Computed values

hexagonal La2O3 in P-3m1, substitutional copper impurity at the lanthanum site; DD-RSH-CAM; nearest-neighbor Cu-O distance (charge state +4): 1.90 Å; off-centre displacement of the Cu atom at charge +4: 0.89 Å; nearest-neighbor Cu-O distance (charge state +3): 1.90 Å; off-centre displacement of the Cu atom at charge +3: 0.92 Å; nearest-neighbor Cu-O distance (charge state +1): 1.93 Å; off-centre displacement of the Cu atom at charge +1: 0.87 Å
ferroelectric orthorhombic O2Zr, substitutional copper impurity at the zirconium site; DD-RSH-CAM (remark: this charge state isn't settled); nearest-neighbor Cu-O distance (charge state +4): 1.78 Å; off-centre displacement of the Cu atom at charge +4: 1.10 Å; nearest-neighbor Cu-O distance (charge state +3): 1.85 Å; off-centre displacement of the Cu atom at charge +3: 0.96 Å